Relaxed structures from a DFT study of a free-standing (111) film of 5 cation layers cut from non-polar orthorhombic (Pbcn) Hf0.5Zr0.5O2; indexed on a 4.9 × 5.7 × 5.2 Å cell, Hf and Zr in alternate planes, in-plane lattice relaxed, with areas as cut, bare

They can include metastable forms, forms that only their symmetry keeps from distorting, and reference structures, such as a clean host or a free molecule. Many lattices were held, and may come from another functional. Learned potentials proposed many of the starting structures, and made any amorphous part.

A film (10 Hf, 40 O and 10 Zr atoms), relaxed in r2SCAN+rVV10 with the lattice free:
60
Lattice="6.7793 -0.1035 0 -3.303 5.7795 0 0 0 30" pbc="T T F"
O 1.728 1.607 6.996
O 5.149 1.577 6.979
O 0.081 4.829 7.273
O 3.502 4.785 7.281
Zr 3.462 2.703 7.69
Hf 0.06 2.753 7.723
Hf -1.583 5.62 8.283
Zr 1.801 5.555 8.283
O 1.765 3.516 8.666
O -1.611 3.568 8.687
O 0.045 1.14 9.026
O 3.425 1.085 9.021
O 1.787 5.51 10.436
O -1.577 5.579 10.423
O 0.084 3.221 10.916
O 3.445 3.164 10.9
Zr 0.042 1.13 11.148
Hf 3.423 1.067 11.13
Zr -1.619 3.923 11.834
Hf 1.779 3.882 11.851
O 5.12 1.728 12.079
O 1.756 1.784 12.102
O 3.478 5.188 12.536
O 0.111 5.251 12.528
O 1.785 3.855 13.948
O -1.628 3.896 13.951
O 3.445 1.54 14.426
O 0.031 1.585 14.405
Zr 0.102 5.226 14.636
Hf 3.483 5.161 14.629
Zr 1.744 2.229 15.365
Hf 5.142 2.191 15.37
O 1.704 0.136 15.574
O 5.118 0.091 15.594
O 3.474 3.56 16.049
O 0.062 3.6 16.053
O 1.736 2.204 17.473
O 5.148 2.164 17.464
O -3.272 5.728 17.919
O 0.091 5.672 17.898
Hf 0.068 3.573 18.15
Zr 3.466 3.533 18.164
Zr 5.108 0.546 18.85
Hf 1.727 0.609 18.871
O 1.764 4.235 19.083
O -1.598 4.292 19.099
O 0.061 1.945 19.564
O 3.424 1.877 19.576
O 5.107 0.537 20.972
O 1.727 0.591 20.98
O 0.084 3.94 21.334
O 3.461 3.889 21.313
Hf 3.433 1.837 21.715
Zr 0.049 1.901 21.717
Hf 1.79 4.704 22.275
Zr -1.611 4.753 22.313
O 1.769 2.628 22.725
O 5.127 2.568 22.719
O 0.003 0.099 23.02
O 3.425 0.069 23.003

A film (10 Hf, 40 O and 10 Zr atoms), relaxed in r2SCAN+rVV10 with the lattice free:
60
Lattice="7.1549 0.2548 0 -3.1559 6.5844 0 0 0 27.6" pbc="T T F"
O 0.913 2.203 6.979
O 5.145 3.024 7.212
O 3.146 0.352 7.282
O 3.431 6.32 7.458
Hf 1.218 0.497 7.933
Zr 4.856 1.022 7.959
Hf -0.156 3.385 8.162
Zr 3.715 4.256 8.212
O 1.67 4.265 8.621
O -1.568 4.963 8.561
O -0.407 1.61 9.088
O 3.766 2.405 9.201
O 1.509 6.681 9.795
O 1.735 0.609 9.97
O 3.643 4.892 10.2
O -0.148 3.844 10.383
Hf 1.656 4.882 10.718
Zr -1.676 5.236 10.838
Hf 3.559 1.439 10.976
Zr 0.188 1.77 11.108
O 2.037 2.827 11.433
O 5.367 2.024 11.63
O 0.136 6.063 11.825
O -2.76 6.591 12.074
O -2.02 4.244 12.633
O 2.252 5.057 12.807
O 0.133 2.55 13.121
O 3.486 1.723 13.254
Hf 5.318 2.744 13.647
Zr 1.967 3.118 13.707
Hf 4.064 5.852 13.848
Zr 0.706 6.229 13.906
O 5.718 0.683 14.277
O -1.269 6.202 14.446
O 3.808 3.926 14.732
O 0.918 4.495 14.954
O 1.651 2.141 15.51
O -1.229 2.67 15.71
O 3.806 0.414 15.927
O 4.012 6.162 16.098
Hf 1.842 0.363 16.454
Zr 5.632 0.95 16.569
Hf 0.555 3.474 16.718
Zr 4.383 4.097 16.828
O -0.953 4.89 17.152
O 2.38 4.11 17.348
O 0.328 1.531 17.579
O 4.545 2.317 17.784
O 2.272 6.584 18.362
O 2.468 0.527 18.467
O 4.347 4.762 18.944
O 0.464 3.767 18.97
Hf 2.317 4.714 19.315
Zr -0.96 5.33 19.418
Hf 4.325 1.35 19.573
Zr 0.805 1.645 19.652
O 2.645 2.684 20.07
O 6.024 2.05 20.275
O 0.934 5.955 20.346
O -1.985 6.544 20.621
